Computed values

Task: estimate the r²SCAN result for a neutral Ag-on-Sn antisite (site 5 of 5) in Au4AgCu2Sn5 (space group P3m1) (36-atom cell, from the pure elements) (remark: doubtful).
Answer: ΔEf 0.4 eV